DLPNO-CCSD(T)/CBS//B3LYP-D4 plus ωB97M-V/SMD solvation run on the aqueous cleavage of the Si-O bond of Si(CH3)(OH)2-OSiH3 (a cluster model of a low-k organosilicate) by HF2⁻, 2 further explicit waters, etchant at 1 mol/L, associative path (remark: this method missed its lab check) finished: ΔG‡ at 25 °C (maximum rise in G from the reactants or any prior minimum) = 59.3 kJ mol⁻¹, log10 of the Eyring rate constant per bond (s⁻¹) at 25 °C and 1 M etchant = 2.4
ωB97M-V/C-PCM//B3LYP-D4 run on cleavage of the Sc–O bond by HCl in water for the Sc(OH)F(H2O)-OSc(OH)2(H2O) cluster model of Sc2O3, etchant conc. 1 M, its parts pre-associated, 3 added explicit waters, alternate to the lowest path located, metal takes up the entering group first (remark: this method missed its lab check; the metal has fewer neighbors than in many solids, so may react far more easily than its film; the metal may hold too few waters; ωB97M-V's barriers on metals are below measured ones; forms with a further bridge, which can be much lower, were left out) finished: ΔG‡ at 25 °C (maximum rise in G from the reactants or any prior minimum) = 64.5 kJ mol⁻¹